Simulation summary

Formula; Space group; System; experimental value; Method; Remark; Result
WAlO4; Cmmm; (010) surface, 10.0 Å film; -; r2SCAN+rVV10; -; work function 5.2 eV
Lu2PbCl2; R-3m, #166; isolated sheet, 3-layer slab; -; DFT-LDA; -; density of states within about 0.2 eV of the Fermi level 0.209 states/eV per atom
ordered Mg2In2.5Ga0.5; P4/mmm, #123; (101) face, 12.8 Å thick film; -; r2SCAN meta-GGA; doubtful: the cells may differ in a second way, such as a distortion that only some of them made, so their differences needn't come from the stated change; work function 3.8 eV
ordered CuGa0.75Al0.25O2; P2/m, #10; neutral missing Ga atom (VGa) (site 1 of 3), 32-atom cell, chemical potentials of the pure elements; -; optB88-vdW; doubtful: it includes the strain energy of another functional's geometry; defect formation energy 6.8 eV
V12IrRh3; Fm-3; -; -; MACE-MPA-0 (machine-learned potential); -; energy of formation -0.4 eV/atom
ordered Ba0.5Sr0.5ZrO3; Imm2, #44; -; -; rigid-ion Morse (force field); -; volume 15 Å³/atom
MgFe4Rh5; P4/mmm, #123; (110) face, 6.3 Å thick film; -; HSE03; -; calculated band gap 0.0 eV
cotunnite HfO2; Pnma; Fe substituting for Hf, 1 in 8; undoped HfO2 (amorphous): band gap 5.7 eV (electron energy loss spectroscopy); GGA-PBEsol; -; "calculated widest gap near the Fermi level 1.278 eV; calculated gap between filled and empty levels 0.799 eV"
Ba3Cr2S6; R-3c; Cs substituting for Ba, 1 in 12; -; AM05; "not the ground state; doubtful: it includes the strain energy of another functional's geometry"; substitution energy 2.5 eV
Sc4SiTe3; P2/c, #13; neutral missing Si atom (VSi), 32-atom cell, chemical potentials of the pure elements; -; PET-OMAD-S (machine-learned potential); -; defect formation energy 3.0 eV
La4InGe; P21/m; neutral La vacancy (next to 2 Ge and 1 In), 24-atom cell, from the pure elements; -; GGA-PBEsol; -; defect formation energy 0.8 eV
Pb4SnS5; R-3m; Ga substituting for Pb (site 3 of 4), 25% Ga; -; GGA-PBEsol; -; "lattice constant a 4.038 Å; lattice constant c 50.04 Å; mean distance from the doped site to its 6 nearest neighbours 2.736 Å; change in volume per atom -6.827 %"